We ran r2SCAN on HSE06 geometries on the C_{N}-Ca_{Al} associate in wurtzite aluminium nitride (charge -1, spin 1/2, about C3v symmetry, nucleus: N with 4 Al at 1.87 to 1.90 Å, 2.86 Å from the atom with the most spin, mean of 3 alike) and found that its CQ(¹⁴N) is 0.21 MHz and its ∫(ρ↑ − ρ↓) dV over the atom's Voronoi cell is 0.045 electrons.